Calculated properties

* BiInSe3, free-standing 2D crystal, in-plane strain: +1.5%, biaxial: TPSS (remark: doubtful) ionization potential 5.88 eV
* germanium monoselenide, free-standing 2D crystal, in-plane strain: -3%, biaxial: PBE (remark: doubtful: the k-points may have missed a band edge, or a crossing of bands) ionization potential 3.99 eV
* zirconium nitride chloride, free-standing 2D crystal, in-plane strain: +1.2%, biaxial: r2SCAN ionization potential 6.80 eV
* germanium diiodide, free-standing 2D crystal: PBE ionization potential 5.96 eV
* SnSSe, sheet: HSEsol (remark: doubtful) ionization potential 6.87 eV
* HfS2, sheet, on the lattice of PtS2: r2SCAN ionization potential 6.48 eV
* bismuth(III) telluride, free-standing 2D crystal, in-plane strain: +2%, biaxial: PW91 ionization potential 5.54 eV
* HfW2S3Se3, free-standing 2D crystal, in-plane strain: +1%, biaxial: PBE (remark: doubtful) ionization potential 5.65 eV
* Ge2SeTe, free-standing 2D crystal, in-plane strain: +6%, biaxial: HSE06@PBE ionization potential 5.13 eV
* ScInSe3, free-standing 2D crystal: PBE ionization potential 6.38 eV
* GeSb2Te4, sheet: HSEsol ionization potential 5.33 eV
* SnGeS4, free-standing 2D crystal, uniaxial strain εyy = -1%, y in-plane and ⊥ shortest lattice vector: MS2 ionization potential 6.85 eV
* WMoSe4, free-standing 2D crystal: PBEsol ionization potential 5.25 eV
* ZnBiSbTe4, free-standing 2D crystal: LDA ionization potential 4.97 eV
* Mo3WS8, free-standing 2D crystal, in-plane strain: +1.6%, biaxial: PBE ionization potential 5.76 eV
* MoS3, sheet, +1.5% uniaxial strain along a shortest lattice vector, other dimensions held: PBE (remark: doubtful: the cells may differ in a second way, such as a distortion that only some of them made, so their differences needn't come from the stated change) ionization potential 6.49 eV
* Ge2SSe, free-standing 2D crystal: LAK (remark: doubtful) ionization potential 4.31 eV
* indium monoselenide, free-standing 2D crystal: SCAN ionization potential 6.20 eV
* molybdenum(IV) sulfide, free-standing 2D crystal: r2SCAN ionization potential 6.08 eV
* TaNbSe2S2I4, free-standing 2D crystal, uniaxial strain εyy = +1.5%, y in-plane and ⊥ shortest lattice vector: PBEsol ionization potential 5.10 eV
* Zr2SnPtSe8, free-standing 2D crystal, +1.6% uniaxial strain along the shortest lattice vector: LDA ionization potential 5.66 eV
* Ge2S3Se, free-standing 2D crystal: HSE06@PBE (remark: doubtful) ionization potential 6.34 eV
* WSSe, sheet: r2SCAN (remark: doubtful) ionization potential 6.01 eV
* Hf3SnS8, free-standing 2D crystal: HSEsol ionization potential 7.20 eV